First-principles data

Task: estimate the rev-vdW-DF2 result for one C solute atom at a top-plane substitutional site of the Rh(211) stepped surface (C displaced from the lattice site after relaxation).
Answer: C height above the topmost atoms of the clean surface -0.56 Å, off-centre displacement of the carbon atom 1.90 Å, minimum C–Rh interatomic distance 1.92 Å, atoms-in-molecules (AIM) charge of carbon -0.42 e and maximum host-atom displacement 0.12 Å

Task: estimate the r²SCAN+rVV10 with PBEsol's Born charges and ε∞ result for Ca-alloyed BaTiO3 perovskite with 3 Ca on the Ba sublattice per 8 formula units (one quasi-random cell, stress-free, space group Pmm2, pseudocubic axes a ≤ b ≤ c, single domain at 0 K and fixed strain) (remark: this method missed its lab check; the perovskite cell's tilts and polarity may come from its cation order; the cell is polar, so this may be a frozen ferroelectric's response).
Answer: isotropic average of the static dielectric tensor 139, static k-value in the a direction 200, b-axis static k value 192 and total (ionic + electronic) dielectric constant in the c direction 26.3

Task: estimate the LAK on r²SCAN geometries result for a Zn atom (bonded to 5 O at 1.94 to 2.35 Å) in non-crystalline In-Zn oxide of metal composition In:Zn = 1:1 (non-defective cell, melt-quench realization 3) (remark: such values missed their lab check; a learned potential made the glass).
Answer: ⁶⁷Zn NMR quadrupolar coupling parameter C_Q -21.1 MHz

Q: What does r²SCAN-D4//ωB97X-D3(BJ) give for the reaction CF2ICF2I(g) → CF2ICFI(g) + F(g) (parent molecule: tetrafluoro-1,2-diiodoethane) (remark: not checked against measurements)?
A: The dissociation energy at 0 K is 4.65 eV.

Task: estimate the GGA-PBEsol result for epitaxial Mo strained to the in-plane lattice of Ti(0001) (remark: the same calculation in r2SCAN+rVV10 missed its lab check on wetting; the slab's magnetism may be an artefact).
Answer: ΔEf (ML 1) per atom vs. unstrained bulk metal, negative for wetting 0.46 eV, formation energy per atom of monolayer 2 relative to the unstrained bulk metal 0.20 eV, formation energy per atom of monolayer 3 relative to the unstrained bulk metal 0.36 eV, Δγ = (EML/sub − E_sub − N E_bulk)/A 1.00 J m⁻², binding energy per atom of the first monolayer relative to free atoms (positive = bound) 6.66 eV and overlayer-to-subsurface energy difference per atom, E_sub − E_surf, for the first ML capped by one substrate layer -0.48 eV

Q: What does ωB97X-D3(BJ) give for gaseous GeI2⁻ (doublet, anion of: diiodogermylene)?
A: The harmonic vibrational wavenumber (mode 1 of 3, in increasing order) is 61 cm⁻¹, the harmonic vibrational wavenumber (mode 2 of 3, in increasing order) is 194 cm⁻¹ and the harmonic vibrational wavenumber (mode 3 of 3, in increasing order) is 206 cm⁻¹.

Q: What does r²SCAN+rVV10 give for a Cl atom (in Cl3MoO; bonded to Mo) of reacted MoOCl4 (split into Cl3MoO (on Ni and Si) and Cl (on Si)) on bare NiSi(010), in the setting Pnma, whose b is the shortest axis (coverage 0.89 per nm²) (remark: the thin slab distorts; the surface is metastable, as it has a lower form; other products may be lower)?
A: The r(Cl-Mo) is 2.25 Å and the height h above the top non-H atom of the adsorbate-free slab is 4.0 Å.

Task: estimate the ωB97M-V//r²SCAN+rVV10 result for tricarbonyl(trimethylenemethane)ruthenium adsorbed on a full inhibitor layer of (dimethylamino)trimethylsilane (bound by SiMe3(NMe2) + H* → SiC3H9* + C2H7N; 3.0 per nm²), less one molecule per cell, on hydroxylated m-ZrO2(-111) surface (4.5 bridging OH/nm²) (1.33 nm² periodic slab model) (remark: not checked against measurements).
Answer: molecular adsorption energy (negative if bound) -0.86 eV

Task: estimate the HSE06 on r²SCAN geometries result for an O atom (bonded to 1 In and 2 Ga; 3.32 Å from the defect) at interstitial H (charge +1; as a hydroxyl; nearest metals Zn at 2.4 Å, In at 2.6 Å, In at 2.7 Å, Ga at 2.9 Å and In at 3.4 Å) in low-density non-crystalline InGaZnO4 (mass density 5.53 g/cm³) (remark: such values missed their lab check; a learned potential made the glass; includes a lasting rearrangement of the glass).
Answer: ¹⁷O quadrupolar coupling constant C_Q 6.13 MHz

Task: estimate the r²SCAN+rVV10 result for the band of the bend of SiH bonded to three Si (8 modes per cell) on Si(100)-(2×1), with one NH2 and one H on each dimer, and every NH2 on the same side of the row (1.2 nm² cell).
Answer: min. harmonic freq. in the band 602 cm⁻¹ and harmonic vibrational frequency of the band's highest mode 627 cm⁻¹

Q: What does HSE06 on r²SCAN geometries give for an O atom (bonded to 3 In and 1 Zn; 2.89 Å from the defect) at an O vacancy holding one H (charge -1; as H on metal; the missing O was bonded to 2 In and 2 Zn; nearest metals In at 2.2 Å, In at 2.2 Å, Zn at 2.5 Å, Zn at 2.9 Å and Zn at 3.0 Å) in amorphous InGaZnO_x (In/Ga/Zn molar ratio 2/1/2) (remark: such values missed their lab check; a learned potential made the glass; it may ionize in a larger cell; metals trap two of the electrons, and in HSE06 such forms are almost never as stable as charge +1; includes a lasting rearrangement of the glass)?
A: The ¹⁷O quadrupolar coupling constant C_Q is -3.28 MHz.

Task: estimate the ωB97M-V/SMD//B3LYP-D4 result for the first transition state in the aqueous cleavage of the Si-N bond of Si(NH2)(OH)2-N(SiH3)2 (a cluster model of silicon nitride) by HF with H3O⁺ (3 further explicit waters, etchant at 1 mol/L, its parts already together, associative path; at this point: Si-F forms and H transfer).
Answer: WBI(Si–N_leaving) 0.76, charge of the central Si in Knizia's intrinsic atomic orbital scheme 1.85 e, intrinsic atomic orbital (IAO) charge of the departing nitrogen -1.34 e and Wiberg bond index of the forming Si–F bond 0.15

Task: estimate the CCSD(T)//ωB97X-D3(BJ) result for the gas-phase dissociative ionization e⁻ + SiCl2(NMe3) → SiCl(NMe3) + Cl⁺ + 2 e⁻ (remark: not checked against measurements).
Answer: 0 K thermochemical threshold energy 17.32 eV

Q: What does RPBE on rescaled rev-vdW-DF2 geometries give for Pt in place of one Ru atom 2.1 Å below the Al/Ru-terminated RuAl(110) surface (remark: the same calculation in rev-vdW-DF2 missed its lab check on pure metals)?
A: The ΔE_sub (Pt from Pt(s), Ru to Ru(s)) is -1.22 eV and the impurity segregation energy, E(this site) − E(same site type 4.2 Å deep) is 0.07 eV.

Q: What does scalar-relativistic r²SCAN give for an isolated pair of neutral C and K atoms (lowest electronic state found, spin-unrestricted)?
A: The net unpaired electron count at an internuclear distance of 1.4 Å is 1, the net unpaired electron count at an internuclear distance of 1.5 Å is 1, the net unpaired electron count at an internuclear distance of 1.6 Å is 1, the net unpaired electron count at an internuclear distance of 1.8 Å is 3, the net unpaired electron count at an internuclear distance of 2 Å is 3 and the net unpaired electron count at an internuclear distance of 2.2 Å is 3.

Q: What does PBE0-D3(BJ)//ωB97X-D3(BJ) give for the gas-phase ion-pair formation e⁻ + C2F5Br → C2F5⁺ + Br⁻ + e⁻ (parent molecule: bromopentafluoroethane) (remark: not checked against measurements)?
A: The 0 K thermochemical threshold energy is 8.86 eV.